First-principles data

SevenNet-l3i5 (machine-learned potential) run on tetragonal AlNbO4 (aluminum niobate) (I-4m2) finished: bulk modulus = 170 GPa
LDA run on hexagonal GaN (gallium nitride) (P6_3/mmc), P = 10 GPa finished: bulk modulus = 232 GPa [experiment: GaN (hexagonal, P63mc) at ambient pressure: bulk modulus 210 GPa (Voigt average of measured single-crystal stiffnesses)]
LDA run on SnTiS2Se2 (P2/m) finished: bulk modulus = 50 GPa
GFN1-xTB (tight binding) run on WMo3S8 (P-6m2) (remark: doubtful: it relaxed to a cell whose proportions differ from the given one's by over 8%) finished: bulk modulus = 56 GPa
MACE-MPA-0 (machine-learned potential) run on PtFeNi2 (Pmmm) (remark: not the ground state) finished: bulk modulus = 198 GPa
MACE-MPA-0 (machine-learned potential) run on monoclinic MnCo2NiB4 (Pm) finished: bulk modulus = 238 GPa
MACE-MPA-0 (machine-learned potential) run on tetragonal CoPdPt (I4mm) finished: bulk modulus = 209 GPa
PET-OMAD-S (machine-learned potential) run on tetragonal ordered Sn0.25Si0.75 (P-4m2) finished: bulk modulus = 71 GPa
PBE run on La2PN (P4/mmm) finished: bulk modulus = 86 GPa
GFN1-xTB (tight binding) run on trigonal GaAl2As3 (P3m1) finished: bulk modulus = 63 GPa
EAM (force field) run on orthorhombic TaW4Mo3 (Cmmm) finished: bulk modulus = 279 GPa
LDA run on trigonal Al2NP (P3m1) finished: bulk modulus = 122 GPa
PBE run on B2 HfRu (Pm-3m) finished: bulk modulus = 197 GPa
rigid-ion Morse (force field) run on SnGe2SiO8 (C2/m) finished: bulk modulus = 267 GPa
MACE-MPA-0 (machine-learned potential) run on D022 Pd3Ta (I4/mmm) finished: bulk modulus = 229 GPa
SevenNet-l3i5 (machine-learned potential) run on trigonal PbAl2ZrO6 (P-3m1) finished: bulk modulus = 143 GPa
PBEsol run on hcp aluminum (P6_3/mmc), hexagonal close-packed starting structure finished: bulk modulus = 79 GPa [experiment: Al (Fm-3m): bulk modulus 75 GPa (pure, soft)]
SevenNet-0 (machine-learned potential) run on hexagonal NbMoCo6 (P-6m2) finished: bulk modulus = 235 GPa
PET-OMat-S (machine-learned potential) run on trigonal PtNiCu3 (P3m1) finished: bulk modulus = 138 GPa
PET-OMat-S (machine-learned potential) run on Co3NiGeSi3 (R3) finished: bulk modulus = 190 GPa
SevenNet-l3i5 (machine-learned potential) run on La2YLuO6 (P3m1) finished: bulk modulus = 126 GPa
rigid-ion Morse (force field) run on tetragonal ordered Sr0.5Ca0.5ZrO3 (P4/mmm) finished: bulk modulus = 184 GPa
r2SCAN+rVV10 run on B2 PdCu (Pm-3m) finished: bulk modulus = 182 GPa
PET-OMat-S (machine-learned potential) run on Fe2Co3Pt3 (P4mm) finished: bulk modulus = 143 GPa